- NiCdO$_2$ [Pmmm, No. 47], on the lattice of MgNiO2: LDA+U maximum atom-resolved spin moment 1.619 μB